formula & system & theory & remark & result \\
\hline
addition reaction MoO2I2 + NH3 → Mo(NH2O)(OH)I2 in the gas phase & - & r2SCAN-D4//ωB97X-D3(BJ) & not checked against measurements; part of the path wasn't followed, so the barrier may be higher & relative enthalpy of the triplet transition state for step 1 of 2 at 298 K (separated reactants = 0) 272.5 kJ mol⁻¹ \\
formation of NiH(SiH3)(PF3)3 from Ni(PF3)3 and SiH4 by gas-phase oxidative addition & - & r2SCAN-D4//ωB97X-D3(BJ) & the same calculation in ωB97M-V missed its lab check on activation energies; part of the path wasn't followed, so the barrier may be higher & transition-state enthalpy at 298 K (relative to the separated reactants, triplet path) 157.3 kJ/mol \\
the gas-phase ligand exchange Ti(CH3)Cl3 + BH3 → TiHCl3 + BH2CH3 & - & ωB97M-V//ωB97X-D3(BJ) & not checked against measurements; part of the path wasn't followed, so the barrier may be higher & relative enthalpy ΔH of the singlet TS at 298 K (separated reactants as zero) 4.1 kJ mol⁻¹ \\
ligand redistribution TiBr4(g) + Al(CH3)3(g) → Ti(CH3)Br3(g) + Al(CH3)2Br(g) & - & PBE0-D3(BJ)//ωB97X-D3(BJ) & not checked against measurements & TS enthalpy at 298 K relative to separated reactants (singlet pathway, step 2 of 2) -12.5 kJ mol⁻¹ \\
gas-phase conversion of Ir(CH2CHCH2)(CO)3 to Ir(SiH3)(CO)3 via silylation by SiH4 with release of CH3CHCH2 & - & PW6B95-D3(BJ)//ωB97X-D3(BJ) & not checked against measurements; part of the path wasn't followed, so the barrier may be higher; one step's saddle wasn't found in DFT & TS enthalpy at 298 K relative to separated reactants (singlet pathway, step 2 of 2) 63.0 kJ mol⁻¹ \\
the gas-phase reaction RuCp2 + Si(OH)3(Si(OH)3) → Ru(Si(OH)3)Cp + Si(OH)3(cyclo[CHCHCHCHCH]) & second reactant: a molecular model of an oxygen vacancy, which is an Si-Si bond; surface modeled: silica & PBE0-D3(BJ)//ωB97X-D3(BJ) & not checked against measurements & TS enthalpy at 298 K relative to separated reactants (singlet pathway, step 1 of 2) 155.1 kJ mol⁻¹ \\
the gas-phase addition VOCl3 + BH3 → VH(BH2O)Cl3 & - & PBE0-D3(BJ)//ωB97X-D3(BJ) & not checked against measurements; one step's saddle wasn't found in DFT & TS enthalpy at 298 K relative to separated reactants (singlet pathway, step 2 of 2) -12.4 kJ mol⁻¹ \\
gas-phase conversion of IrCl(CO)3 to Ir(SiH3)(CO)3 via silylation by SiH4 with release of HCl & - & PBE0-D3(BJ)//ωB97X-D3(BJ) & not checked against measurements & TS enthalpy at 298 K relative to separated reactants (singlet pathway, step 1 of 2) 27.9 kJ mol⁻¹ \\
gas-phase ligand exchange Pt(acac)2 + Si2H6 → PtH(acac) + CH3C(O)CHC(CH3)OSiH2SiH3 & acac: acetylacetonate & PBE0-D3(BJ)//ωB97X-D3(BJ) & not checked against measurements & TS enthalpy at 298 K relative to separated reactants (singlet pathway, step 1 of 2) 90.3 kJ mol⁻¹ \\
addition reaction MoO2F2 + HCHO → Mo(HCOO)(OH)F2 in the gas phase & - & ωB97M-V//ωB97X-D3(BJ) & not checked against measurements & relative enthalpy of the triplet transition state for step 2 of 2 at 298 K (separated reactants = 0) 253.0 kJ mol⁻¹ \\
addition reaction MoO2I2 + HCHO → Mo(HCOO)(OH)I2 in the gas phase & - & CCSD(T)//ωB97X-D3(BJ) & not checked against measurements; its basis overbinds saddles with such heavy atoms, so the barrier is probably too low & TS enthalpy at 298 K relative to separated reactants (singlet pathway, step 1 of 2) 79.3 kJ mol⁻¹ \\
ligand redistribution Pt(CH2CHCH2)2(g) + SiH2Cl2(g) → Pt(CH2CHCH2)Cl(g) + SiH2ClCH2CHCH2(g) & - & PBE0-D3(BJ)//ωB97X-D3(BJ) & not checked against measurements & TS enthalpy at 298 K relative to separated reactants (singlet pathway, step 1 of 2) 72.7 kJ mol⁻¹ \\
the gas-phase ligand exchange Ir(acac)(CO)2 + BCl3 → IrCl(CO)2 + BCl2OC(CH3)(CHC(CH3)(O)) & acac: acetylacetonate & ωB97M-V//ωB97X-D3(BJ) & not checked against measurements & TS enthalpy at 298 K relative to separated reactants (singlet pathway, step 2 of 2) -21.7 kJ mol⁻¹ \\
insertion channel of the gas-phase SiH2 + ZrF4 reaction leading to Zr(SiH2F)F3 & - & CCSD(T)//ωB97X-D3(BJ) & the same calculation in ωB97M-V missed its lab check on activation energies; its basis overbinds saddles with such heavy atoms, so the barrier is probably too low & TS enthalpy at 298 K relative to separated reactants (singlet pathway, step 2 of 2) -99.2 kJ mol⁻¹ \\
ligand redistribution TaF5(g) + BCl3(g) → TaClF4(g) + BCl2F(g) & - & r2SCAN-D4//ωB97X-D3(BJ) & not checked against measurements & TS enthalpy at 298 K relative to separated reactants (singlet pathway, step 2 of 2) -29.6 kJ mol⁻¹ \\
gas-phase silylation Ir(acac)(cod) + SiH4 → Ir(SiH3)(cod) + Hacac & Hacac: acetylacetone (enol), acac: acetylacetonate, cod: 1,5-cyclooctadiene & PW6B95-D3(BJ)//ωB97X-D3(BJ) & not checked against measurements & TS enthalpy at 298 K relative to separated reactants (singlet pathway, step 2 of 2) 74.7 kJ mol⁻¹ \\
ligand redistribution RuCl2(CO)3(g) + AlH3(g) → RuHCl(CO)3(g) + AlH2Cl(g) & - & PW6B95-D3(BJ)//ωB97X-D3(BJ) & not checked against measurements & TS enthalpy at 298 K relative to separated reactants (singlet pathway, step 2 of 2) -238.5 kJ mol⁻¹ \\
homogeneous gas-phase protolytic reaction between TaBr5 and N2H4 producing Ta(NH2NH)Br4 and HBr & - & PBE0-D3(BJ)//ωB97X-D3(BJ) & the same calculation in ωB97M-V missed its lab check on activation energies & TS enthalpy at 298 K relative to separated reactants (singlet pathway, step 2 of 2) -53.1 kJ mol⁻¹ \\
the gas-phase ligand exchange RhCl(CO)2 + Si2H6 → RhH(CO)2 + SiH3SiH2Cl & - & PBE0-D3(BJ)//ωB97X-D3(BJ) & not checked against measurements; one step's saddle wasn't found in DFT & TS enthalpy at 298 K relative to separated reactants (singlet pathway, step 2 of 2) -59.4 kJ mol⁻¹ \\
gas-phase reaction HN(CH3)2 + Si(OH)(OSiH3)3 → H2O + Si(OSiH3)3(N(CH3)2) & second reactant: a molecular model of a lone silanol; surface modeled: silica & ωB97M-V//ωB97X-D3(BJ) & not checked against measurements & TS enthalpy at 298 K relative to separated reactants (singlet pathway, step 1 of 2) 85.1 kJ mol⁻¹ \\
formation of RhH2Cl(CO)2 from RhCl(CO)2 and H2 by gas-phase oxidative addition & - & PBE0-D3(BJ)//ωB97X-D3(BJ) & the same calculation in ωB97M-V missed its lab check on activation energies & TS enthalpy at 298 K relative to separated reactants (singlet pathway, step 2 of 2) -30.6 kJ mol⁻¹ \\
the gas-phase ligand exchange WF6 + BCl3 → WClF5 + BCl2F & - & r2SCAN-D4//ωB97X-D3(BJ) & not checked against measurements & TS enthalpy at 298 K relative to separated reactants (singlet pathway, step 2 of 2) 55.7 kJ mol⁻¹ \\
gas-phase silylation RuCp2 + SiH4 → Ru(SiH3)Cp + CpH & - & PBE0-D3(BJ)//ωB97X-D3(BJ) & not checked against measurements & TS enthalpy at 298 K relative to separated reactants (singlet pathway, step 1 of 2) 144.1 kJ mol⁻¹ \\
gas-phase oxidative addition WCp2 + CH4 → WH(CH3)Cp2 & - & ωB97M-V//ωB97X-D3(BJ) & this method missed its lab check on activation energies; DFT didn't confirm the whole path; strong spin-orbit coupling is left out & TS enthalpy at 298 K relative to separated reactants (singlet pathway, step 2 of 2) 39.4 kJ mol⁻¹ \\